Relaxed structures from a DFT study of the ligand transfer F* + Hacac → acac* + HF, which hands acac to a top Al atom (originally bonded to 5 F) on α-AlF3(01-12) at its fivefold site

They can include metastable forms and reference structures, such as a clean host or a free molecule. Learned potentials proposed many of the starting structures, and made any amorphous part.

A slab (Al48C5F144H8O2), relaxed in r2SCAN+rVV10 with the first 56 atoms held:
207
Lattice="13.872 0 0 0.5614 13.8607 0 0 0 27.5" pbc="T T F"
F 6.68 0.451 6
F 13.616 0.451 6.001
F 3.353 3.916 6
F 10.285 3.914 6.001
F 6.958 7.379 6.001
F 13.898 7.383 6
F 3.633 10.847 6
F 10.57 10.849 6
F 1.965 0.369 7.363
F 8.901 0.369 7.363
F 3.991 1.794 7.396
F 10.927 1.794 7.397
F 5.574 3.834 7.363
F 12.509 3.834 7.362
F 0.663 5.26 7.395
F 7.6 5.259 7.396
F 2.246 7.3 7.363
F 9.181 7.299 7.362
F 4.272 8.725 7.396
F 11.207 8.725 7.395
F 5.854 10.765 7.363
F 12.791 10.765 7.363
F 0.944 12.19 7.396
F 7.88 12.19 7.396
Al 0.153 0.141 7.579
Al 7.089 0.141 7.579
Al 3.762 3.606 7.579
Al 10.697 3.606 7.58
Al 0.434 7.072 7.579
Al 7.37 7.071 7.579
Al 4.042 10.536 7.579
Al 10.978 10.537 7.579
Al 3.605 0.18 7.966
Al 10.541 0.18 7.967
Al 0.277 3.646 7.966
Al 7.214 3.645 7.967
Al 3.886 7.111 7.966
Al 10.822 7.111 7.965
Al 0.559 10.576 7.966
Al 7.494 10.576 7.966
F 6.93 1.913 8.076
F 13.866 1.913 8.076
F 2.002 3.298 8.083
F 8.938 3.297 8.086
F 3.603 5.378 8.076
F 10.539 5.378 8.075
F 5.611 6.763 8.085
F 12.546 6.763 8.082
F 7.211 8.843 8.075
F 14.147 8.843 8.077
F 2.283 10.227 8.084
F 9.219 10.228 8.083
F 3.883 12.308 8.076
F 10.819 12.308 8.077
F 5.891 13.693 8.084
F 12.827 13.693 8.084
F 4.147 3.337 9.416
F 0.815 6.804 9.421
F 7.747 6.807 9.423
F 4.42 10.27 9.424
F 11.357 10.266 9.418
F 1.097 13.728 9.418
F 8.026 13.734 9.422
F 11.055 3.365 9.47
F 3.294 0.604 9.615
F 10.228 0.596 9.616
F 6.92 4.076 9.617
F 13.838 4.074 9.61
F 3.569 7.539 9.614
F 10.508 7.516 9.618
F 7.176 11.001 9.614
F 14.116 10.996 9.615
F 5.457 0.599 10.882
F 12.396 0.585 10.873
F 0.684 2.009 10.87
F 7.604 2.018 10.881
F 2.137 4.066 10.851
F 4.277 5.486 10.877
F 5.733 7.534 10.872
F 12.674 7.528 10.87
F 0.947 8.943 10.885
F 7.879 8.951 10.879
F 2.409 10.989 10.878
F 9.341 10.998 10.874
F 4.556 12.412 10.885
F 11.493 12.403 10.872
F 9.074 4.069 10.955
F 11.212 5.476 10.957
Al 0.274 0.273 11.131
Al 7.212 0.279 11.138
Al 3.883 3.744 11.129
Al 0.55 7.202 11.136
Al 7.486 7.21 11.138
Al 4.16 10.673 11.139
Al 11.095 10.671 11.132
Al 10.827 3.733 11.245
Al 0.424 3.742 11.334
Al 4.023 7.213 11.347
Al 0.694 10.671 11.349
Al 7.63 10.679 11.348
Al 3.744 0.282 11.351
Al 10.681 0.271 11.353
Al 7.356 3.75 11.353
Al 10.958 7.21 11.354
F 3.494 2.045 11.613
F 10.431 2.016 11.629
F 5.596 3.424 11.598
F 12.566 3.393 11.614
F 7.092 5.516 11.616
F 14.046 5.506 11.612
F 2.27 6.888 11.612
F 9.199 6.899 11.62
F 3.773 8.976 11.617
F 10.703 8.979 11.595
F 12.813 10.348 11.611
F 5.875 10.354 11.614
F 7.377 12.44 11.614
F 14.324 12.432 11.612
F 2.554 13.812 11.611
F 9.484 13.805 11.61
F 6.904 0.743 12.875
F 13.841 0.73 12.863
F 3.573 4.211 12.865
F 7.162 7.685 12.872
F 14.117 7.661 12.879
F 3.849 11.139 12.879
F 10.784 11.128 12.871
F 0.873 3.492 13.041
F 10.586 4.116 12.995
F 4.127 0.008 13.074
F 7.7 3.472 13.071
F 4.41 6.945 13.07
F 11.366 7.011 13.066
F 1.086 10.391 13.07
F 8.015 10.403 13.07
F 11.626 13.816 13.067
F 12.728 4.142 14.341
F 2.118 0.622 14.442
F 4.263 2.142 14.41
F 11.214 2.08 14.372
F 5.715 4.108 14.417
F 7.863 5.63 14.43
F 2.394 7.585 14.412
F 9.318 7.624 14.409
F 4.539 9.079 14.429
F 6 11.035 14.423
F 12.945 11.037 14.407
F 1.231 12.527 14.391
F 8.148 12.539 14.4
Al 0.373 0.401 14.51
Al 7.309 0.418 14.522
F 9.051 0.626 14.452
Al 3.98 3.881 14.511
F 0.961 5.624 14.493
Al 0.65 7.359 14.529
Al 7.582 7.364 14.516
F 11.488 9.091 14.459
Al 4.258 10.816 14.525
Al 11.196 10.821 14.518
Al 10.994 3.835 14.78
Al 3.885 0.398 14.916
Al 10.831 0.401 14.906
Al 0.555 3.862 14.854
Al 7.488 3.862 14.891
Al 4.155 7.329 14.907
Al 11.085 7.336 14.893
Al 0.831 10.798 14.904
Al 7.767 10.801 14.907
F 10.74 5.595 15.028
F 5.681 0.081 15.095
F 12.635 0.061 15.104
F 0.242 2.063 15.05
F 7.156 2.057 15.133
F 9.238 3.54 15.069
F 2.357 3.554 15.089
F 3.844 5.529 15.118
F 5.954 7.035 15.099
F 12.899 7.035 15.11
F 0.525 9.002 15.142
F 7.442 9.006 15.14
F 2.632 10.491 15.105
F 9.565 10.493 15.093
F 4.134 12.457 15.142
F 11.075 12.451 15.137
F 10.552 0.736 16.521
F 3.612 0.819 16.503
O 11.467 3.538 16.51
F 0.291 4.13 16.5
F 7.164 4.271 16.484
F 3.858 7.721 16.498
F 10.799 7.71 16.501
F 0.539 11.229 16.488
F 7.487 11.231 16.492
H 13.3 2.678 17.139
H 9.049 4.48 17.448
O 13.301 1.838 17.649
H 10.328 5.682 17.598
C 11.008 3.681 17.697
C 9.979 4.716 17.972
C 12.408 1.86 18.605
C 11.442 2.838 18.733
H 9.767 4.793 19.035
H 12.88 13.667 18.989
C 12.534 0.724 19.545
H 10.89 2.872 19.66
H 13.56 0.643 19.909
H 11.84 0.807 20.375

A slab (Al48C5F144H8O2), relaxed in r2SCAN+rVV10 with the first 56 atoms held:
207
Lattice="13.872 0 0 0.5614 13.8607 0 0 0 27.5" pbc="T T F"
F 6.68 0.451 6
F 13.616 0.451 6.001
F 3.353 3.916 6
F 10.285 3.914 6.001
F 6.958 7.379 6.001
F 13.898 7.383 6
F 3.633 10.847 6
F 10.57 10.849 6
F 1.965 0.369 7.363
F 8.901 0.369 7.363
F 3.991 1.794 7.396
F 10.927 1.794 7.397
F 5.574 3.834 7.363
F 12.509 3.834 7.362
F 0.663 5.26 7.395
F 7.6 5.259 7.396
F 2.246 7.3 7.363
F 9.181 7.299 7.362
F 4.272 8.725 7.396
F 11.207 8.725 7.395
F 5.854 10.765 7.363
F 12.791 10.765 7.363
F 0.944 12.19 7.396
F 7.88 12.19 7.396
Al 0.153 0.141 7.579
Al 7.089 0.141 7.579
Al 3.762 3.606 7.579
Al 10.697 3.606 7.58
Al 0.434 7.072 7.579
Al 7.37 7.071 7.579
Al 4.042 10.536 7.579
Al 10.978 10.537 7.579
Al 3.605 0.18 7.966
Al 10.541 0.18 7.967
Al 0.277 3.646 7.966
Al 7.214 3.645 7.967
Al 3.886 7.111 7.966
Al 10.822 7.111 7.965
Al 0.559 10.576 7.966
Al 7.494 10.576 7.966
F 6.93 1.913 8.076
F 13.866 1.913 8.076
F 2.002 3.298 8.083
F 8.938 3.297 8.086
F 3.603 5.378 8.076
F 10.539 5.378 8.075
F 5.611 6.763 8.085
F 12.546 6.763 8.082
F 7.211 8.843 8.075
F 14.147 8.843 8.077
F 2.283 10.227 8.084
F 9.219 10.228 8.083
F 3.883 12.308 8.076
F 10.819 12.308 8.077
F 5.891 13.693 8.084
F 12.827 13.693 8.084
F 4.14 3.336 9.415
F 0.813 6.803 9.421
F 7.747 6.808 9.421
F 4.422 10.269 9.423
F 11.358 10.265 9.417
F 1.097 13.728 9.421
F 8.028 13.733 9.423
F 11.048 3.364 9.476
F 3.299 0.603 9.616
F 10.231 0.601 9.615
F 6.924 4.079 9.615
F 13.843 4.068 9.614
F 3.566 7.54 9.612
F 10.506 7.517 9.617
F 7.177 11.003 9.613
F 14.118 10.999 9.616
F 5.464 0.601 10.889
F 12.4 0.586 10.885
F 0.689 2.006 10.873
F 7.606 2.017 10.876
F 2.132 4.063 10.868
F 4.271 5.486 10.87
F 5.73 7.536 10.866
F 12.671 7.524 10.868
F 0.945 8.942 10.881
F 7.88 8.952 10.874
F 2.412 10.991 10.877
F 9.345 10.996 10.872
F 4.562 12.411 10.881
F 11.498 12.405 10.869
F 9.076 4.07 10.977
F 11.208 5.474 10.954
Al 0.281 0.273 11.136
Al 7.217 0.279 11.14
Al 3.878 3.743 11.127
Al 0.547 7.2 11.136
Al 7.482 7.212 11.135
Al 4.163 10.673 11.138
Al 11.098 10.67 11.13
Al 10.683 0.272 11.346
Al 0.421 3.737 11.349
Al 10.828 3.733 11.258
Al 7.349 3.752 11.347
Al 4.02 7.212 11.345
Al 0.698 10.671 11.348
Al 7.632 10.679 11.346
Al 3.75 0.28 11.351
Al 10.955 7.206 11.35
F 3.493 2.042 11.614
F 10.43 2.014 11.639
F 5.589 3.422 11.582
F 12.565 3.385 11.612
F 7.085 5.52 11.608
F 14.043 5.503 11.615
F 2.267 6.889 11.611
F 9.195 6.901 11.618
F 3.773 8.976 11.616
F 10.707 8.977 11.599
F 5.879 10.353 11.614
F 12.816 10.35 11.611
F 7.381 12.44 11.614
F 14.327 12.434 11.618
F 2.56 13.807 11.613
F 9.491 13.801 11.608
F 6.938 0.737 12.884
F 13.855 0.74 12.871
F 3.578 4.212 12.86
F 7.154 7.693 12.866
F 14.109 7.666 12.874
F 3.856 11.14 12.877
F 10.789 11.137 12.867
F 10.632 4.113 13.016
F 4.148 0.004 13.07
F 0.827 3.467 13.067
F 7.661 3.472 13.058
F 4.409 6.939 13.066
F 11.361 6.982 13.062
F 1.095 10.39 13.067
F 8.02 10.402 13.068
F 11.611 13.82 13.069
F 2.144 0.637 14.417
F 4.298 2.142 14.403
F 11.219 2.067 14.423
F 5.709 4.135 14.426
F 0.948 5.609 14.436
F 7.851 5.634 14.409
F 2.391 7.575 14.409
F 9.314 7.614 14.388
F 4.545 9.076 14.414
F 11.5 9.08 14.404
F 6.01 11.033 14.43
F 12.955 11.034 14.4
F 1.266 12.526 14.395
F 8.167 12.539 14.395
Al 0.405 0.402 14.512
Al 7.316 0.418 14.54
Al 3.98 3.88 14.505
F 12.715 4.101 14.475
Al 0.647 7.341 14.521
Al 7.577 7.364 14.508
Al 4.266 10.813 14.523
Al 11.209 10.807 14.508
F 9.064 0.628 14.562
Al 10.968 3.819 14.831
Al 3.903 0.398 14.908
Al 10.871 0.368 14.89
Al 0.566 3.844 14.91
Al 7.47 3.871 14.879
Al 4.15 7.327 14.904
Al 11.079 7.335 14.873
Al 0.844 10.789 14.899
Al 7.78 10.799 14.904
F 9.201 3.528 14.975
F 12.659 0.03 15.069
F 5.692 0.062 15.103
F 0.261 2.035 15.139
F 7.12 2.067 15.111
F 2.372 3.519 15.065
F 3.83 5.527 15.12
F 10.735 5.591 15.073
F 5.951 7.035 15.098
F 12.893 7.026 15.109
F 0.526 8.99 15.132
F 7.45 9.004 15.139
F 2.642 10.48 15.104
F 9.58 10.481 15.085
F 11.085 12.439 15.135
F 4.138 12.457 15.135
F 10.694 0.684 16.541
F 3.625 0.821 16.494
F 0.439 4.235 16.529
F 7.191 4.285 16.48
F 3.86 7.735 16.492
F 10.792 7.779 16.464
F 0.548 11.218 16.48
F 7.513 11.228 16.491
O 11.1 3.5 16.618
H 9.693 1.769 17.151
H 11.643 6.1 17.518
O 8.82 1.966 17.578
C 10.942 4.12 17.733
H 12.904 4.907 17.827
C 11.891 5.203 18.096
C 8.844 2.941 18.443
H 6.779 3.215 18.612
C 9.881 3.844 18.609
H 11.82 5.461 19.15
C 7.619 3.003 19.276
H 9.797 4.498 19.464
H 7.437 2.031 19.738
H 7.68 3.777 20.034
